Computed values

crystal	space group	method	mean on site force constant (Cd) [N/m]	mean on site force constant (Al) [N/m]	mean on site force constant (Sb) [N/m]	mean on site force constant (S) [N/m]
CdAlSbS	No. 160	r2SCAN+rVV10	77	160	158	121